Task: estimate the hybrid DFT (HSE06) result for interstitial-type O defect near the boundary of non-crystalline Al2O3 on non-crystalline InGa3Zn2O8 (6.9 Å into the amorphous InGa3Zn2O8 from interface 2, bonded to 2 O at charge +2, bonded to 1 Ga + 2 In at charge -2) (remark: one site in one model; shallow levels aren't counted; includes a wider rearrangement of the stack; the defect moves or rebonds away from this site; its depth differs with its charge).
Answer: q(EF = E_VBM), a-InGa3Zn2O8 2 e and stable charge state at the CBM of amorphous InGa3Zn2O8 -2 e